{"formula": "amorphous HfO2 surface with F at an areal density of 6.7 atoms/nm²", "case": "S atom (bonded to H and C, and to Hf of the surface) of intact adsorbed EtSH, areal coverage of 0.84 per square nanometer", "xc": "r2SCAN ΔSCF on r2SCAN+rVV10 geometries", "remark": "not checked against measurements; one small patch, and a learned potential made the glass; the surface is metastable, as it has a lower form", "ΔBE(S 2p3/2) vs. S bonded to H and C in EtSH(g) [eV]": 0.43, "initial-state part of the S 2p3/2 shift (relative to S bonded to H and C in gaseous EtSH) [eV]": 1.74, "final-state (screening) part of the S 2p3/2 shift (relative to S bonded to H and C in gaseous EtSH) [eV]": -1.31}
{"formula": "clean anatase-TiO2(101) slab", "case": "S atom (bonded to 2 H, and to Ti of the surface; donating 2 H bonds to O) of intact adsorbed H2S, areal coverage of 0.86 per square nanometer", "xc": "HSE06 ΔSCF on r2SCAN+rVV10 geometries", "remark": "not checked against measurements", "S 2p3/2 binding energy shift relative to S bonded to 2 H in gas-phase H2S [eV]": -0.83}